Calculations on the reaction GeCl2(g) → GeCl2* (addition to dangling bonds; the Ge atom bridges the two sites) at the two atoms of the upper terrace's last dimer (bare Si and bare Si) on otherwise H-terminated Si(001)-(2×1) with rebonded SB steps (4.73 nm² cell) with transition-state theory on RPBE//r2SCAN+rVV10 (remark: r2SCAN+rVV10 missed its lab check on barriers; a lower path may exist) yield a log10 k_ads→TS (k in s⁻¹) at 400 °C of 11.7, a log10 k_ads→TS (k in s⁻¹) at 600 °C of 11.9, a log10 k_ads→TS (k in s⁻¹) at 800 °C of 12.0 and a log10 k_ads→TS (k in s⁻¹) at 1000 °C of 12.1. With transition-state theory on r2SCAN+rVV10, we obtain for the reaction SiH2Cl2(g) → SiHCl2* + H* (dissociative adsorption) at the two atoms of one dimer (bare Ge and bare Ge) on otherwise H-covered Si(001)-2×1 (2.36 nm² cell) (remark: this method missed its lab check on barriers) a log10 k_ads→TS (k in s⁻¹) at 800 °C of 9.9 and a log10 k_ads→TS (k in s⁻¹) at 1000 °C of 10.2.